Simulation summary

| Compound | Symmetry | Method | Remark | E_mix (ref. LiYF4 and LiLuF4, both I41/a) [meV atom⁻¹] |
|---|---|---|---|---|
| tetragonal LuYLi2F8 | No. 82 | WC | doubtful: it includes the strain energy of another functional's geometry | 0.211 |